Simulation summary

BEEF-vdW predicts that PtCo$_5$Al$_6$ (No. 65) has a density of states within about 0.4 eV of the Fermi energy of 0.466 states/eV per atom, a near-E$_F$ spin polarization of 31.88 % and a maximum local spin moment of 0.466 Bohr magnetons.

r2SCAN meta-GGA gives AlPb$_2$TaO$_6$ (No. 87) (under 6 GPa) a volume of 11.7 Å^3/atom.

r2SCAN meta-GGA gives Sn$_2$GePb (No. 187) (biaxial ε$_∥$ = -0.8%, (10-10) plane) a cell parameter along the c axis of 14.95 Å, a D$_{calc}$ of 6.471 g/cc, an average nearest-neighbour interatomic distance of 2.711 Å, a minimum first-shell coordination distance d$_{min}$ of Pb of 2.844 Å, a distance from lead to the furthest atom in its first coordination sphere of 2.959 Å and an out-of-plane strain ε$_⊥$ for the (10-10) orientation of 0.617 %.

DFT (PBEsol) predicts that monoclinic Cu$_2$SiS$_3$ (No. 9) (+5.4% shear deformation between [100] and [010]) has an electron band mass of 0.21 mₑ.

PBEsol+SOC predicts that EuAuTeF (No. 129) has a magnetic moment per atom of 1.73 Bohr magnetons per atom.

HSE06 hybrid DFT predicts that Nb$_3$SnS$_6$ (No. 182) has a density of states within about 0.4 eV of the Fermi energy of 0.248 states/eV per atom.

DFT-LDA predicts that MnRuRhGe (No. 216) (biaxial ε$_∥$ = -2%, (001) plane) has a magnetic moment per atom of 1.00 Bohr magnetons per atom.

DFT (PBEsol) predicts that PbMgS$_2$ (No. 156) (under 2 GPa) has an electron band mass of 0.47 mₑ.

DFT (PBEsol) predicts that PtSi$_2$ (No. 12) has a density of states within about 0.2 eV of the Fermi energy of 0.196 states/eV per atom.

DFT (PBEsol) gives Ir$_2$Ta (No. 62) a density of states within about 0.4 eV of the Fermi energy of 0.555 states/eV per atom, a polycrystalline shear modulus in the Voigt-Reuss-Hill approximation of 161.6 GPa, a modulus of elasticity (Hill average) of 416.0 GPa, a Poisson's ratio (Voigt–Reuss–Hill average) of 0.287, a polycrystalline longitudinal sound velocity of 5.106 km s⁻¹ and a transverse sound velocity v$_t$ of the polycrystalline aggregate of 2.792 km s⁻¹.

SevenNet-l3i5 (machine-learned potential) predicts that BaPbSn$_2$O$_6$ (No. 25) has a min. optical phonon freq. at Γ (imag. as negative) of 35.36 cm^-1.

r²SCAN+D3(BJ) predicts that LiCdCl3 (Cmc21) (on the lattice of LiZnCl3) has a theoretical energy band gap of 3.91 eV.